First-principles data

HSE06 with spin–orbit coupling predicts that electron transport in CsNa₂Be₆(BO₃)₅ (C2, No. 5) has an absolute Seebeck coefficient S(T = 900 K) at doping level N = 1e+18 cm⁻³ of -561 μV K⁻¹, an absolute Seebeck coefficient S(T = 900 K) at doping level N = 1e+19 cm⁻³ of -364 μV K⁻¹ and an absolute Seebeck coefficient S(T = 900 K) at doping level N = 1e+20 cm⁻³ of -176 μV K⁻¹.
r2SCAN with spin–orbit coupling gives electron transport in inverse spinel magnesium gallium oxide (P4₁22, No. 91) an absolute Seebeck coefficient S(T = 900 K) at doping level N = 1e+18 cm⁻³ of -484 μV K⁻¹, an absolute Seebeck coefficient S(T = 900 K) at doping level N = 1e+19 cm⁻³ of -289 μV K⁻¹ and an absolute Seebeck coefficient S(T = 900 K) at doping level N = 1e+20 cm⁻³ of -118 μV K⁻¹.
HSE06 with spin–orbit coupling gives electron transport in InMo₃Se₃ (indium molybdenum selenide) (P6₃/m, No. 176) an absolute Seebeck coefficient S(T = 900 K) at doping level N = 1e+18 cm⁻³ of -1 μV K⁻¹, an absolute Seebeck coefficient S(T = 900 K) at doping level N = 1e+19 cm⁻³ of -1 μV K⁻¹, an absolute Seebeck coefficient S(T = 900 K) at doping level N = 1e+20 cm⁻³ of -2 μV K⁻¹ and an absolute Seebeck coefficient S(T = 900 K) at doping level N = 1e+21 cm⁻³ of -26 μV K⁻¹.
r2SCAN with spin–orbit coupling predicts that p-type conduction in double perovskite barium yttrium tantalate (Fm3̄m, No. 225) has an absolute Seebeck coefficient S(T = 900 K) at doping level N = 1e+18 cm⁻³ of 856 μV K⁻¹, an absolute Seebeck coefficient S(T = 900 K) at doping level N = 1e+19 cm⁻³ of 658 μV K⁻¹, an absolute Seebeck coefficient S(T = 900 K) at doping level N = 1e+20 cm⁻³ of 459 μV K⁻¹ and an absolute Seebeck coefficient S(T = 900 K) at doping level N = 1e+21 cm⁻³ of 261 μV K⁻¹.
HSE06 with spin–orbit coupling predicts that p-type conduction in BaCu₂F₈ (barium copper fluoride) (C2, No. 5) (remark: The holes are so heavy that they may hop rather than move in bands, which the calculation assumes) has an absolute Seebeck coefficient S(T = 900 K) at doping level N = 1e+18 cm⁻³ of 807 μV K⁻¹, an absolute Seebeck coefficient S(T = 900 K) at doping level N = 1e+19 cm⁻³ of 609 μV K⁻¹, an absolute Seebeck coefficient S(T = 900 K) at doping level N = 1e+20 cm⁻³ of 410 μV K⁻¹ and an absolute Seebeck coefficient S(T = 900 K) at doping level N = 1e+21 cm⁻³ of 209 μV K⁻¹.
r2SCAN with spin–orbit coupling predicts that holes in SrMgP2O7 (P21/c) (remark: The holes are so heavy that they may hop rather than move in bands, which the calculation assumes) has an absolute Seebeck coefficient S(T = 900 K) at doping level N = 1e+18 cm⁻³ of 840 μV K⁻¹, an absolute Seebeck coefficient S(T = 900 K) at doping level N = 1e+19 cm⁻³ of 641 μV K⁻¹, an absolute Seebeck coefficient S(T = 900 K) at doping level N = 1e+20 cm⁻³ of 443 μV K⁻¹ and an absolute Seebeck coefficient S(T = 900 K) at doping level N = 1e+21 cm⁻³ of 243 μV K⁻¹.
HSE06 with spin–orbit coupling gives p-type conduction in dilithium oxide (Pnma, No. 62) an absolute Seebeck coefficient S(T = 900 K) at doping level N = 1e+18 cm⁻³ of 843 μV K⁻¹, an absolute Seebeck coefficient S(T = 900 K) at doping level N = 1e+19 cm⁻³ of 645 μV K⁻¹, an absolute Seebeck coefficient S(T = 900 K) at doping level N = 1e+20 cm⁻³ of 447 μV K⁻¹ and an absolute Seebeck coefficient S(T = 900 K) at doping level N = 1e+21 cm⁻³ of 255 μV K⁻¹.
HSE06 with spin–orbit coupling gives electron transport in Sr₃Ga₂N₄ (strontium gallium nitride) (Pnna, No. 52) an absolute Seebeck coefficient S(T = 900 K) at doping level N = 1e+18 cm⁻³ of -472 μV K⁻¹, an absolute Seebeck coefficient S(T = 900 K) at doping level N = 1e+19 cm⁻³ of -278 μV K⁻¹ and an absolute Seebeck coefficient S(T = 900 K) at doping level N = 1e+20 cm⁻³ of -111 μV K⁻¹.
HSE06 with spin–orbit coupling gives electron transport in Ta₉VO₂₅ (tantalum vanadium oxide) (I4̄, No. 82) an absolute Seebeck coefficient S(T = 900 K) at doping level N = 1e+18 cm⁻³ of -681 μV K⁻¹, an absolute Seebeck coefficient S(T = 900 K) at doping level N = 1e+19 cm⁻³ of -483 μV K⁻¹, an absolute Seebeck coefficient S(T = 900 K) at doping level N = 1e+20 cm⁻³ of -284 μV K⁻¹ and an absolute Seebeck coefficient S(T = 900 K) at doping level N = 1e+21 cm⁻³ of -97 μV K⁻¹.
HSE06 with spin–orbit coupling gives p-type conduction in rock-salt silver monofluoride an absolute Seebeck coefficient S(T = 900 K) at doping level N = 1e+18 cm⁻³ of 845 μV K⁻¹, an absolute Seebeck coefficient S(T = 900 K) at doping level N = 1e+19 cm⁻³ of 722 μV K⁻¹, an absolute Seebeck coefficient S(T = 900 K) at doping level N = 1e+20 cm⁻³ of 524 μV K⁻¹ and an absolute Seebeck coefficient S(T = 900 K) at doping level N = 1e+21 cm⁻³ of 326 μV K⁻¹.
HSE06 with spin–orbit coupling gives p-type conduction in FeSi₄P₄ (P1, No. 1) an absolute Seebeck coefficient S(T = 900 K) at doping level N = 1e+18 cm⁻³ of 723 μV K⁻¹, an absolute Seebeck coefficient S(T = 900 K) at doping level N = 1e+19 cm⁻³ of 526 μV K⁻¹, an absolute Seebeck coefficient S(T = 900 K) at doping level N = 1e+20 cm⁻³ of 334 μV K⁻¹ and an absolute Seebeck coefficient S(T = 900 K) at doping level N = 1e+21 cm⁻³ of 178 μV K⁻¹.
r2SCAN with spin–orbit coupling gives holes in ZrMo2O8 (C2/m) an absolute Seebeck coefficient S(T = 900 K) at doping level N = 1e+18 cm⁻³ of 830 μV K⁻¹, an absolute Seebeck coefficient S(T = 900 K) at doping level N = 1e+19 cm⁻³ of 632 μV K⁻¹, an absolute Seebeck coefficient S(T = 900 K) at doping level N = 1e+20 cm⁻³ of 434 μV K⁻¹ and an absolute Seebeck coefficient S(T = 900 K) at doping level N = 1e+21 cm⁻³ of 240 μV K⁻¹.
r2SCAN with spin–orbit coupling gives p-type conduction in Zn₂InPN₄ (Pmn2₁, No. 31) an absolute Seebeck coefficient S(T = 900 K) at doping level N = 1e+18 cm⁻³ of 731 μV K⁻¹, an absolute Seebeck coefficient S(T = 900 K) at doping level N = 1e+19 cm⁻³ of 533 μV K⁻¹, an absolute Seebeck coefficient S(T = 900 K) at doping level N = 1e+20 cm⁻³ of 335 μV K⁻¹ and an absolute Seebeck coefficient S(T = 900 K) at doping level N = 1e+21 cm⁻³ of 148 μV K⁻¹.
r2SCAN with spin–orbit coupling predicts that electron transport in InGeO₃ (P3̄1m, No. 162) has an absolute Seebeck coefficient S(T = 900 K) at doping level N = 1e+18 cm⁻³ of -466 μV K⁻¹, an absolute Seebeck coefficient S(T = 900 K) at doping level N = 1e+19 cm⁻³ of -272 μV K⁻¹ and an absolute Seebeck coefficient S(T = 900 K) at doping level N = 1e+20 cm⁻³ of -107 μV K⁻¹.
r2SCAN with spin–orbit coupling gives electrons in ZnGeN2 (I-42d) an absolute Seebeck coefficient S(T = 900 K) at doping level N = 1e+18 cm⁻³ of -428 μV K⁻¹, an absolute Seebeck coefficient S(T = 900 K) at doping level N = 1e+19 cm⁻³ of -237 μV K⁻¹ and an absolute Seebeck coefficient S(T = 900 K) at doping level N = 1e+20 cm⁻³ of -87 μV K⁻¹.
HSE06 with spin–orbit coupling gives p-type conduction in As₂Te₅ (C2/m, No. 12) an absolute Seebeck coefficient S(T = 900 K) at doping level N = 1e+18 cm⁻³ of -14 μV K⁻¹, an absolute Seebeck coefficient S(T = 900 K) at doping level N = 1e+19 cm⁻³ of -6 μV K⁻¹, an absolute Seebeck coefficient S(T = 900 K) at doping level N = 1e+20 cm⁻³ of 62 μV K⁻¹ and an absolute Seebeck coefficient S(T = 900 K) at doping level N = 1e+21 cm⁻³ of 77 μV K⁻¹.
r2SCAN with spin–orbit coupling gives p-type conduction in Ag₂ZnGeS₄ (Pmn2₁, No. 31) (remark: The undoped crystal's own electrons and holes change the coefficient by 10 μV/K or more up to 10¹⁸ per cm³ at 900 K, and the second set's often at heavier doping and lower temperature too. Those values hang on the gap, and on giving electrons and holes the same relaxation time. r2SCAN usually makes a gap too narrow. HSE06 gives these bands a gap of 1.89 eV) an absolute Seebeck coefficient S(T = 900 K) at doping level N = 1e+18 cm⁻³ of 709 μV K⁻¹, an absolute Seebeck coefficient S(T = 900 K) at doping level N = 1e+19 cm⁻³ of 522 μV K⁻¹, an absolute Seebeck coefficient S(T = 900 K) at doping level N = 1e+20 cm⁻³ of 327 μV K⁻¹ and an absolute Seebeck coefficient S(T = 900 K) at doping level N = 1e+21 cm⁻³ of 149 μV K⁻¹.
r2SCAN with spin–orbit coupling gives holes in Ag2GaAlSe4 (I-4) an absolute Seebeck coefficient S(T = 900 K) at doping level N = 1e+18 cm⁻³ of 743 μV K⁻¹, an absolute Seebeck coefficient S(T = 900 K) at doping level N = 1e+19 cm⁻³ of 547 μV K⁻¹, an absolute Seebeck coefficient S(T = 900 K) at doping level N = 1e+20 cm⁻³ of 353 μV K⁻¹ and an absolute Seebeck coefficient S(T = 900 K) at doping level N = 1e+21 cm⁻³ of 176 μV K⁻¹.
HSE06 with spin–orbit coupling gives electron transport in TaFeP (tantalum iron phosphide) (Pnma, No. 62) an absolute Seebeck coefficient S(T = 900 K) at doping level N = 1e+18 cm⁻³ of -8 μV K⁻¹, an absolute Seebeck coefficient S(T = 900 K) at doping level N = 1e+19 cm⁻³ of -8 μV K⁻¹, an absolute Seebeck coefficient S(T = 900 K) at doping level N = 1e+20 cm⁻³ of -8 μV K⁻¹ and an absolute Seebeck coefficient S(T = 900 K) at doping level N = 1e+21 cm⁻³ of -10 μV K⁻¹.
r2SCAN with spin–orbit coupling predicts that p-type conduction in Ba₂YInTe₅ (barium yttrium indium telluride) (Cmc2₁, No. 36) (remark: The undoped crystal's own electrons and holes change the coefficient by 10 μV/K or more up to 10¹⁸ per cm³ at 900 K, and the second set's often at heavier doping and lower temperature too. Those values hang on the gap, and on giving electrons and holes the same relaxation time. r2SCAN usually makes a gap too narrow. HSE06 gives these bands a gap of 1.14 eV) has an absolute Seebeck coefficient S(T = 900 K) at doping level N = 1e+18 cm⁻³ of 414 μV K⁻¹, an absolute Seebeck coefficient S(T = 900 K) at doping level N = 1e+19 cm⁻³ of 423 μV K⁻¹, an absolute Seebeck coefficient S(T = 900 K) at doping level N = 1e+20 cm⁻³ of 236 μV K⁻¹ and an absolute Seebeck coefficient S(T = 900 K) at doping level N = 1e+21 cm⁻³ of 76 μV K⁻¹.
HSE06 with spin–orbit coupling gives electron transport in WO₂(TeO₃) (Cc, No. 9) an absolute Seebeck coefficient S(T = 900 K) at doping level N = 1e+18 cm⁻³ of -802 μV K⁻¹, an absolute Seebeck coefficient S(T = 900 K) at doping level N = 1e+19 cm⁻³ of -603 μV K⁻¹, an absolute Seebeck coefficient S(T = 900 K) at doping level N = 1e+20 cm⁻³ of -405 μV K⁻¹ and an absolute Seebeck coefficient S(T = 900 K) at doping level N = 1e+21 cm⁻³ of -205 μV K⁻¹.
HSE06 with spin–orbit coupling predicts that electron transport in tungsten sulfide selenide (P3̄m1, No. 164) has an absolute Seebeck coefficient S(T = 900 K) at doping level N = 1e+18 cm⁻³ of -543 μV K⁻¹, an absolute Seebeck coefficient S(T = 900 K) at doping level N = 1e+19 cm⁻³ of -401 μV K⁻¹, an absolute Seebeck coefficient S(T = 900 K) at doping level N = 1e+20 cm⁻³ of -208 μV K⁻¹ and an absolute Seebeck coefficient S(T = 900 K) at doping level N = 1e+21 cm⁻³ of -80 μV K⁻¹.
r2SCAN with spin–orbit coupling predicts that holes in Sr4Nb2O9 (P63/m) (remark: The holes are so heavy that they may hop rather than move in bands, which the calculation assumes) has an absolute Seebeck coefficient S(T = 900 K) at doping level N = 1e+18 cm⁻³ of 831 μV K⁻¹, an absolute Seebeck coefficient S(T = 900 K) at doping level N = 1e+19 cm⁻³ of 632 μV K⁻¹, an absolute Seebeck coefficient S(T = 900 K) at doping level N = 1e+20 cm⁻³ of 434 μV K⁻¹ and an absolute Seebeck coefficient S(T = 900 K) at doping level N = 1e+21 cm⁻³ of 235 μV K⁻¹.
r2SCAN with spin–orbit coupling gives p-type conduction in LiCa₃SbO₆ (R3̄c, No. 167) an absolute Seebeck coefficient S(T = 900 K) at doping level N = 1e+18 cm⁻³ of 866 μV K⁻¹, an absolute Seebeck coefficient S(T = 900 K) at doping level N = 1e+19 cm⁻³ of 668 μV K⁻¹, an absolute Seebeck coefficient S(T = 900 K) at doping level N = 1e+20 cm⁻³ of 470 μV K⁻¹ and an absolute Seebeck coefficient S(T = 900 K) at doping level N = 1e+21 cm⁻³ of 272 μV K⁻¹.